Q: What does r²SCAN+U give for F8Pu2Rb in #12?
A: The formation energy is -3.91 eV atom⁻¹.

Q: What does r2SCAN give for Fe6Pd5Pt in #71?
A: The elastic constant C11 is 240 GPa, the elastic constant C12 is 144 GPa, the elastic constant C13 is 166 GPa, the elastic constant C22 is 276 GPa, the elastic constant C23 is 146 GPa and the elastic constant C33 is 240 GPa.

Task: estimate the r2SCAN result for DyIr2Si2 in #129.
Answer: bulk modulus K 196 GPa

Task: estimate the r2SCAN result for Cu6SnZn2 in #12.
Answer: absorption cross section per unit volume of a small sphere in water from 400 to 700 nm 18 μm²/μm³ and absorption cross section per unit volume of a small sphere in water from 700 to 1350 nm 2.7 μm²/μm³